Compound	Symmetry	System	Method	V/N [Å^3/atom]
Sc2AlGaN4	P4/mmm	1 + 1 superlattice	PBE	11
BiTeF	P63mc	-	rSCAN	28
Hf2ZrSnH8	R-3m	(1+1) SL	PBEsol	10
HfMoCN	P-3m1	(4+4) SL	PBE	12
KNaAu2	P4/mmm	-	LDA	23
Zn2SSe	P3m1	-	r2SCAN	21
NbMoSe4	P-6m2	-	PBE+D3(BJ)	20
AgAuCu2Sn2	P4/mmm	(2+2) SL	PBEsol	18
AuCuSn2	Pmma	-	PBEsol	20
HfZrS2Se2	P3m1	(1+1) SL	rev-vdW-DF2	23
PtPdTe2Se2	P2	(2+2) SL	AM05	23
ScY2GaN4	R-3m	-	SevenNet-l3i5 (machine-learned potential)	13